Q: What does HISS give for fluorine incorporated in place of oxygen in the amorphous InGaZnO$_{4}$ network (O site with d(O–Ga) = 1.81 Å, d(O–Zn) = 2.00 Å, d(O–In) = 2.10 Å in the defect-free cell) (remark: a learned potential made the glass; not checked against measurements; one site in one model)?
A: The reaction energy of filling the O vacancy (negative if favourable) (from ½F2, charge 0 when empty and +1 when filled, Fermi level at the conduction band minimum) is -4.30 eV and the reaction energy of filling the O vacancy (negative if favourable) (from ½F2, charge +2 when empty and +1 when filled, Fermi level at the conduction band minimum) is -4.81 eV.